Simulation summary

formula & space group & case & functional & remark & result & measured \\
\hline
tetragonal SnCo$_{2}$Mn & P4/mmm & - & AM05 & - & density of states within about 0.4 eV of the Fermi level 0.626 states/eV per atom; spin polarisation near the Fermi level 25.25 %; largest spin moment on one atom 3.184 μB & SnCo2Mn (L2_1, Fm-3m): ordered moment 3.6 μB (for Mn) \\
rhombohedral Sn$_{6}$AuNi$_{5}$ & R$\bar{3}$ & at 12 GPa & TM & - & density of states within about 0.4 eV of the Fermi level 0.422 states/eV per atom & - \\
NiPt2Te6 & R-3 & - & r2SCAN & - & density of states within about 0.4 eV of the Fermi level 0.425 states/eV per atom; shear modulus (Hill average) 23.60 GPa; Young's modulus (Hill average) 59.62 GPa; highest zone-centre vibration of the computed cell 212.5 cm⁻¹; energy of mixing from PtTe2 and NiTe2 in the P-3m1 structure 5.408 meV/atom; Poisson's ratio (Hill average) 0.263 & - \\
ZrNb2N3 & P-6m2 & - & WC & - & density of states within about 0.4 eV of the Fermi level 0.307 states/eV per atom & - \\
trigonal C$_{5}$Ge$_{4}$Si$_{3}$ & P3m1 & - & HSE06 & - & density of states within about 0.4 eV of the Fermi level 0.118 states/eV per atom & - \\
orthorhombic In$_{2}$TlMo$_{3}$Hf$_{6}$ & Cmmm & - & r2SCAN & - & density of states within about 0.4 eV of the Fermi level 0.513 states/eV per atom; highest zone-centre vibration of the computed cell 213.2 cm⁻¹; energy of mixing from Hf2MoIn and Hf2MoTl in the P4/mmm structure 1.174 meV/atom & - \\
trigonal Sn$_{3}$TiS$_{6}$Te$_{2}$ & P3m1 & -4.5% uniaxial strain parallel to [11$\bar{2}$0] & r²SCAN+SOC & - & density of states within about 0.4 eV of the Fermi level 0.268 states/eV per atom & - \\
tetragonal InCdIr$_{4}$Sr$_{4}$Si$_{2}$ & I4mm & - & optB88-vdW & - & density of states within about 0.4 eV of the Fermi level 0.415 states/eV per atom & - \\
tetragonal SnHg$_{2}$GeAs$_{4}$ & I$\bar{4}$2m & - & WC & - & density of states within about 0.4 eV of the Fermi level 0.212 states/eV per atom & - \\
monoclinic GaAlZn$_{4}$Y$_{6}$ & C2/m & - & HSE06 & - & density of states within about 0.4 eV of the Fermi level 0.568 states/eV per atom; energy of mixing from Y3Zn2Ga and Y3Zn2Al in the P-3m1 structure -0.239 meV/atom & - \\
trigonal Zr$_{6}$CN$_{5}$ & P$\bar{3}$m1 & constrained to the Ti$_{6}$CN$_{5}$ lattice & r²SCAN+SOC & - & density of states within about 0.4 eV of the Fermi level 0.236 states/eV per atom & - \\
Ge2P3N & P21 & - & LDA & - & density of states within about 0.4 eV of the Fermi level 0.169 states/eV per atom & - \\
tetragonal Sn$_{2}$Ta & I4/mcm & - & TPSS & - & density of states within about 0.4 eV of the Fermi level 0.563 states/eV per atom & - \\
tetragonal Ga$_{3}$Y$_{6}$Mg$_{2}$Si & I4mm & -2.4% (001) biaxial strain, out-of-plane dimension fixed & r2SCAN & - & density of states within about 0.4 eV of the Fermi level 0.559 states/eV per atom; energy relative to the unstrained cell 12.20 meV/atom; mean in-plane stress, positive in tension -3.533 GPa & - \\
cubic Pt$_{4}$Si$_{3}$Ge$_{5}$ & P$\bar{4}$3m & - & TPSS & - & density of states within about 0.4 eV of the Fermi level 0.376 states/eV per atom & - \\
orthorhombic Cu$_{2}$ZrSi$_{2}$ & Fmmm & - & TM & - & density of states within about 0.4 eV of the Fermi level 0.248 states/eV per atom & - \\
ScTiRe4 & F-43m & - & PBEsol & - & density of states within about 0.4 eV of the Fermi level 0.915 states/eV per atom; highest zone-centre vibration of the computed cell 278.3 cm⁻¹ & - \\
tetragonal PdCuZr$_{4}$As$_{6}$ & I$\bar{4}$2m & - & BEEF-vdW & - & density of states within about 0.4 eV of the Fermi level 0.437 states/eV per atom & - \\
monoclinic ZnIrSr$_{2}$ & Cm & - & SCAN+rVV10 & - & density of states within about 0.4 eV of the Fermi level 0.555 states/eV per atom & - \\
monoclinic Pd$_{2}$Ni$_{2}$W & Cm & - & rMS-RPBEl & - & density of states within about 0.4 eV of the Fermi level 0.894 states/eV per atom; energy of mixing from WPd4 and WNi4 in the I4/m structure 48.86 meV/atom & - \\
monoclinic Al$_{4}$Sc$_{3}$YGe$_{4}$ & Cm & - & r²SCAN-L & - & density of states within about 0.4 eV of the Fermi level 0.328 states/eV per atom & - \\
hexagonal NbZrHfN$_{3}$ & P6$_{3}$mc & - & PBEsol & - & density of states within about 0.4 eV of the Fermi level 0.245 states/eV per atom; shear modulus (Hill average) 168.6 GPa; Young's modulus (Hill average) 424.0 GPa; elastic constant C11 539.7 GPa; elastic constant C12 159.3 GPa; elastic constant C13 165.1 GPa & - \\
tetragonal NbTiGe$_{2}$As$_{2}$ & P4mm & - & PBEsol & - & density of states within about 0.4 eV of the Fermi level 0.302 states/eV per atom & - \\
orthorhombic PdLuAs & Pnma & - & PBEsol & - & density of states within about 0.4 eV of the Fermi level 0.119 states/eV per atom; shear modulus (Hill average) 62.59 GPa; Young's modulus (Hill average) 161.3 GPa; highest zone-centre vibration of the computed cell 217.1 cm⁻¹; Poisson's ratio (Hill average) 0.288; longitudinal speed of sound in a polycrystal 4.356 km/s & - \\
tetragonal Rh$_{2}$VTa & P4/mmm & - & PBEsol & - & density of states within about 0.4 eV of the Fermi level 0.971 states/eV per atom; highest zone-centre vibration of the computed cell 256.7 cm⁻¹; energy of mixing from VRh and TaRh in the P4/mmm structure -5.083 meV/atom & - \\
Cd3HgSb4P4 & R3m & - & rSCAN & doubtful & density of states within about 0.4 eV of the Fermi level 0.364 states/eV per atom & - \\
Fe2CoNiPd4P4 & I-42m & +6.75% shear strain between [100] and [001] & HSE06 & - & density of states within about 0.4 eV of the Fermi level 0.222 states/eV per atom; energy relative to the unstrained cell 10.09 meV/atom; shear stress 4.016 GPa & - \\
trigonal InPd$_{9}$Sb$_{2}$ & P$\bar{3}$m1 & - & r2SCAN & - & density of states within about 0.4 eV of the Fermi level 0.354 states/eV per atom & - \\
orthorhombic Ag$_{5}$CdHf$_{6}$ & Cmm2 & - & r2SCAN & - & density of states within about 0.4 eV of the Fermi level 0.452 states/eV per atom & - \\
monoclinic AuMn$_{2}$C & C2/m & - & LDA & - & density of states within about 0.4 eV of the Fermi level 0.684 states/eV per atom; spin polarisation near the Fermi level -18.21 %; largest spin moment on one atom 2.446 μB & - \\
orthorhombic NiGe$_{2}$ & Pnnm & - & r²SCAN+rVV10 & - & density of states within about 0.4 eV of the Fermi level 0.360 states/eV per atom & - \\
tetragonal Al$_{3}$Rh$_{2}$Nb & P4/mmm & - & r²SCAN-L & - & density of states within about 0.4 eV of the Fermi level 0.384 states/eV per atom & - \\